We ran r2SCAN on Ca3MnC [Pmmm] and found that its volume is 28.0 Å3/atom.
We ran r2SCAN on monoclinic WZr$_2$N$_4$ [C2/m, No. 12] and found that its volume is 12.4 Å3/atom.
We ran r²SCAN+U on hexagonal InCoBaO$_4$ [P6$_3$, No. 173] and found that its volume is 17.2 Å3/atom.
When Zr2CuSi [Pmmn] is calculated with r2SCAN, the volume is 17.9 Å3/atom.
We ran r²SCAN+rVV10 on Cu5GaO3S [Cmc21] and found that its volume is 12.7 Å3/atom.
We ran r²SCAN+U on monoclinic Co$_3$Pr$_4$O$_{10}$ [P2$_1$/c, No. 14] and found that its volume is 12.3 Å3/atom.
When trigonal Sn$_3$PtTa$_2$ [P$\bar{3}$m1, No. 164] is calculated with r2SCAN, the volume is 23.4 Å3/atom.
When monoclinic MnLaF$_6$ [P2$_1$/m, No. 11] is calculated with r²SCAN+U, the volume is 13.2 Å3/atom.